Computed values

With r²SCAN+rVV10//rev-vdW-DF2, we obtain for CCCHC(CF)O* → CCCHC(C)O* + F* on θ-CuAl2(101) (Al/Cu-terminated) (remark: the same calculation in rev-vdW-DF2 missed its lab check; the surface itself rearranges) an activation energy from the adsorbed reactant of 0.83 eV.
With DD-RSH-CAM, we obtain for a P interstitial defect (P(i)) in zinc-blende cadmium telluride in No. 216 a distance between P and its nearest neighbor Te in the +3 charge state of 2.54 Å, a distance between P and its nearest neighbor Cd in the +1 charge state of 2.48 Å, a distance between P and its nearest neighbor Te in the 0 charge state of 2.45 Å and a distance between P and its nearest neighbor Cd in the -1 charge state of 2.47 Å.
With LAK on r²SCAN geometries, we obtain for an O atom (of a hydroxyl; neighbours Ga at 1.93 Å (which has 5 O), In at 2.41 Å (7 O); H at 0.971 Å; 0.97 Å from the defect) at interstitial H (charge +1; as a hydroxyl; nearest metals Ga at 2.3 Å, In at 2.7 Å, Ga at 3.1 Å, In at 3.3 Å and Ga at 3.3 Å) in indium gallium oxide (amorphous, 1 In per 2 Ga) (remark: such values missed their lab check; a learned potential made the glass; the sign means little, as η is near 1) a ¹⁷O quadrupolar coupling constant C_Q of -6.57 MHz and an electric field gradient asymmetry parameter of 0.86.
With HSE, we obtain for N on O's site next to a vacancy of O in rutile GeO2 in P42/mnm (charge 0, spin 1/2, about C2v symmetry, nucleus: Ge with 1 N at 1.80 Å and 4 O at 1.82 to 1.93 Å, 3.65 Å from the atom with the most spin, mean of 2 alike) (remark: this charge is never the stable one; the isotropic part lacks core polarization) an isotropic component of the germanium-73 hyperfine tensor of -65.3 MHz and an anisotropic ⁷³Ge hyperfine coupling constant b (A∥ = a + 2b) of -3.97 MHz.
With r²SCAN, we obtain for an O atom (neighbours Ga at 1.97 Å (which has 4 O), Ga at 2.10 Å (5 O), In at 2.12 Å (6 O), In at 2.23 Å (7 O); 1.89 Å from the defect) at an O vacancy (charge +2; the missing O was bonded to 2 In and 1 Ga; nearest metals Ga at 2.0 Å, In at 2.3 Å, In at 2.5 Å, Ga at 2.7 Å and In at 3.0 Å) in indium gallium oxide (amorphous, 2 In per 1 Ga) (remark: not checked against measurements; a learned potential made the glass; without the cell's charged background, about 0.2 eV higher per unit of positive charge; with the core hole its sign may differ) an initial-state oxygen 1s core-electron binding energy minus its mean value in the film without defects of 0.74 eV and an O 1s binding energy shift without final-state effects, relative to the same atom in the absence of the defect of 1.10 eV.
With r²SCAN with half a core hole, we obtain for an O atom (neighbours Ga at 1.86 Å (which has 4 O), In at 2.14 Å (5 O), In at 2.17 Å (5 O); 2.06 Å from the defect) at an O vacancy (charge +2; the missing O was bonded to 3 In; nearest metals In at 2.0 Å, In at 2.3 Å, In at 2.4 Å, Ga at 3.1 Å and Ga at 3.4 Å) in amorphous phase of In-Ga-Zn-O with 3:2:1 cation stoichiometry (broadening width 1 eV, energies corrected to reproduce the experimental peak in ZnO) (remark: not checked against measurements; a learned potential made the glass) a peak absorption cross section at the oxygen K edge (1st peak out of 4) of 1.01 Mb, an O K-edge XAS peak cross-section (peak 2 of 4) of 1.01 Mb, an O K-edge absorption cross section at the 3rd of 4 peaks of 0.78 Mb and an O K-edge XAS intensity at the top of peak 4 of 4 (as a cross section) of 0.52 Mb.
With GGA-PBEsol, we obtain for randomly distributed substitutional Pt on Mo sites in molybdenum in No. 229 (3.0 defects per 100 lattice sites) a typical nearest-neighbor distance d(Pt–Pt) of 5.26 Å, a typical distance d(Pt–Mo) to the closest Mo atom of 2.74 Å and a typical nearest-neighbor distance d(Mo–Mo) of 2.68 Å.
Calculations on the decomposition of SiHCl3* to SiHCl2* + Cl* over silicon-terminated tetragonal WSi2(112) with preadsorbed oxygen (12.9 atoms/nm²) (A = 1.24 nm²) with r²SCAN+rVV10//rev-vdW-DF2 (remark: the same calculation in rev-vdW-DF2 missed its lab check on clean surfaces' barriers; the surface itself rearranges; may include a further rebuilding of the surface; the barrier may be too low, as DFT didn't follow the whole path; it binds differently on the clean surface) yield a transition-state destabilisation relative to the clean surface, both energies referenced to the gas (positive = less stable) of 0.69 eV.
Calculations on C on O's site next to Sc on Hf's site in HfO2 in Pca21 (in its lowest form at each charge) with HSE (remark: the supercell may bias an open shell's anisotropy; not checked against measurements) yield an ε(+2/-1) − E_VBM at ΔV/V = -1.5% (hydrostatic) of 3.349 eV, an ε(+2/-1) − E_VBM at ΔV/V = +1.5% (hydrostatic) of 3.321 eV, a defect level E(+2/-1) − Ev, (001) biaxial strain of -2% of 3.282 eV, a defect level E(+2/-1) − Ev, (001) biaxial strain of +2% of 3.360 eV, a CTL (+2/-1) referenced to the valence band edge at -1% strain, uniaxial loading along [100] of 3.298 eV and a CTL (+2/-1) referenced to the valence band edge at +1% strain, uniaxial loading along [100] of 3.364 eV.
With r²SCAN, we obtain for a Si dangling bond (backed by three O) with added F near the interface of SiO2 on Si0.5Ge0.5(001) strained to Si (in the amorphous SiO2, 3.2 Å away from interface 2) (remark: one site in one model; the site was built around H, so may be tight; a lower structure may be missing; not checked against measurements) a binding energy of F referenced to interstitial F (5.3 Å into the amorphous SiO2), Fermi energy at the VBM of Si0.5Ge0.5, positive = bound of 3.58 eV, an EB for F relative to F_i 5.3 Å into a-SiO2 (EF at Si0.5Ge0.5 midgap, EB > 0 bound) of 3.37 eV and a F passivation (binding) energy vs. interstitial F at 5.3 Å depth in amorphous SiO2, EC − EF = 0 in Si0.5Ge0.5, positive if bound of 3.16 eV.
Calculations on B substituting for Si at the Σ3 (111)[1-10] symmetric tilt boundary in fluorite NiSi2 (1 solute atom per 0.88 nm²) with GGA-PBEsol (remark: not checked against measurements) yield a minimum segregation energy over all sites, relative to a substitutional site in bulk NiSi2 (negative if bound) of 0.06 eV.
Calculations on SiHCl3 on ZrSi2(021) (axes c < a < b), Si termination with rev-vdW-DF2 (remark: this method missed its lab check) yield an energy of adsorption (negative = exothermic) of -0.39 eV and a formation energy relative to HCl(g), SiH4(g) and H2(g) of -2.80 eV.
Calculations on trinickel aluminide in No. 221 (L12, pulled along [110], free to relax laterally and in shear) with GGA-PBEsol yield a volume change at 1% tensile strain of 0.4 %, a volume change at 2.5% tensile strain of 1.0 %, a volume change at 5% tensile strain of 1.7 %, a volume change at 6.2% tensile strain of 1.9 %, a volume change at 7.5% tensile strain of 2.0 % and a volume change at 10% tensile strain of 2.0 %.
With r²SCAN-D4/SMD//B3LYP-D4 with 12 explicit outer waters, we obtain for the dissociation equilibrium [Y(HSO4)(H2O)8]²⁺ ⇄ H⁺ + [Y(SO4)(H2O)7]⁺ + H2O in aqueous medium (ligand, in any protonation state: sulfate) (remark: the same calculation in ωB97M-V/SMD missed its lab check; the method's mean absolute error on like measurements is 2.6 log units) an acid dissociation constant (pKa) at 25 °C of -5.8.
With PW6B95-D3(BJ)//ωB97X-D3(BJ), we obtain for the reactant complex of the gas-phase silylation Cu(iPr-amd) + SiH2Cl2 → Cu(SiHCl2) + HiPr-amd (singlet; HiPr-amd: N,N'-diisopropylacetamidine, iPr-amd: N,N'-diisopropylacetamidinate) (remark: not checked against measurements) a H − H(separated reactants) at 298 K of -87.9 kJ mol⁻¹.
With r²SCAN-D4//ωB97X-D3(BJ), we obtain for the gas-phase ligand exchange Rh(hfac)(CO)2 + Si2H6 → RhH(CO)2 + CF3C(O)CHC(CF3)OSiH2SiH3 (hfac: hexafluoroacetylacetonate) (remark: not checked against measurements) a ΔH of reaction at 298 K of 140.2 kJ mol⁻¹.